{"formula": "OH-terminated amorphous Al2O3 (7.2 OH nm⁻²)", "case": "bis(tert-butylimido)bis(dimethylamido)molybdenum adsorbed on a full inhibitor layer of butylphosphonic acid (bound by BuPO3H2 + OH* → PC4H10O3* + H2O; 5.4 per nm²), 1.11 nm² cell", "xc": "r2SCAN+rVV10", "remark": "crowded by its periodic images; one patch of a glass that a learned potential made; the reference layer relaxed to a lower form; the slab has a lower form", "minimum Mo(molecule)–H(inhibitor) distance [Å]": 3.20, "z-position of the precursor Mo relative to the top heavy atom of the undisturbed layer [Å]": 1.8, "net QTAIM (Bader) charge of the adsorbed species [e]": 0.02}
{"formula": "bare Mo(110) surface", "case": "MoO2Cl2 adsorbed on a full inhibitor layer of pivalic acid (bound by tBuCOOH → C5H9O* + O* + ½ H2; 2.6 per nm²), 1.54 nm² cell", "xc": "r2SCAN+rVV10", "remark": "it binds more strongly between the inhibitors", "minimum Mo(molecule)–H(inhibitor) distance [Å]": 2.97, "z-position of the precursor Mo relative to the top heavy atom of the undisturbed layer [Å]": 1.9, "net QTAIM (Bader) charge of the adsorbed species [e]": -0.23}
{"formula": "bare W(110) surface", "case": "MoOCl4 adsorbed on a full inhibitor layer of acetylacetone (enol) (bound by Hacac → C5H7O2* + ½ H2; 2.7 per nm²), 1.48 nm² cell", "xc": "r2SCAN+rVV10", "remark": "the adsorbed precursor is ionized, so this holds only at about one per cell", "minimum Mo(molecule)–H(inhibitor) distance [Å]": 2.52, "z-position of the precursor Mo relative to the top heavy atom of the undisturbed layer [Å]": 2.8, "net QTAIM (Bader) charge of the adsorbed species [e]": -0.85}
{"formula": "TiN(100) (clean surface)", "case": "bis(cyclopentadienyl)dihydridomolybdenum adsorbed on a full inhibitor layer of aniline (bound by aniline → C6H6N* + ½ H2; 4.5 per nm²), 1.78 nm² cell", "xc": "r2SCAN+rVV10", "remark": "its electronic state is in doubt", "minimum Mo(molecule)–H(inhibitor) distance [Å]": 3.26, "z-position of the precursor Mo relative to the top heavy atom of the undisturbed layer [Å]": 3.7, "net QTAIM (Bader) charge of the adsorbed species [e]": 0.02}
{"formula": "hydroxylated monoclinic ZrO2(-111) with 4.5 bridging OH nm⁻²", "case": "MoCl5 adsorbed on a full inhibitor layer of butylphosphonic acid (bound by BuPO3H2 + OH* → PC4H10O3* + H2O; 4.5 per nm²), less one molecule per cell,, 1.33 nm² cell", "xc": "r2SCAN+rVV10", "remark": "the reference layer relaxed to a lower form", "minimum Mo(molecule)–H(inhibitor) distance [Å]": 2.92, "z-position of the precursor Mo relative to the top heavy atom of the undisturbed layer [Å]": -0.2, "net QTAIM (Bader) charge of the adsorbed species [e]": -0.01}
{"formula": "bare C54-TiSi2(001)", "case": "MoCl5 adsorbed on a full inhibitor layer of acetylacetone (enol) (bound by Hacac → C5H7O2* + H*; 2.6 per nm²), 1.57 nm² cell", "xc": "r2SCAN+rVV10", "remark": "the adsorbed precursor is ionized, so this holds only at about one per cell; the slab has a lower form", "minimum Mo(molecule)–H(inhibitor) distance [Å]": 3.01, "z-position of the precursor Mo relative to the top heavy atom of the undisturbed layer [Å]": 1.6, "net QTAIM (Bader) charge of the adsorbed species [e]": -0.91}
{"formula": "β-Si3N4(0001) surface terminated with 6.0 OH nm⁻² and 6.0 NH nm⁻²", "case": "MoO2Cl2 adsorbed on a full inhibitor layer of (dimethylamino)trimethylsilane (bound by SiMe3(NMe2) + H* → SiC3H9* + C2H7N; 2.0 per nm²), 1.50 nm² cell", "xc": "r2SCAN+rVV10", "remark": "the slab has a lower form", "minimum Mo(molecule)–H(inhibitor) distance [Å]": 3.23, "z-position of the precursor Mo relative to the top heavy atom of the undisturbed layer [Å]": 2.0, "net QTAIM (Bader) charge of the adsorbed species [e]": -0.01}
{"formula": "bare Ru(0001)", "case": "MoO2Cl2 adsorbed on a full inhibitor layer of bis(dimethylamino)dimethylsilane (bound by SiMe2(NMe2)2 → SiC6H17N2* + ½ H2; 1.9 per nm²), 1.57 nm² cell", "xc": "r2SCAN+rVV10", "remark": "it binds more strongly between the inhibitors; the adsorbed precursor is ionized, so this holds only at about one per cell", "minimum Mo(molecule)–H(inhibitor) distance [Å]": 2.98, "z-position of the precursor Mo relative to the top heavy atom of the undisturbed layer [Å]": -0.1, "net QTAIM (Bader) charge of the adsorbed species [e]": -0.75}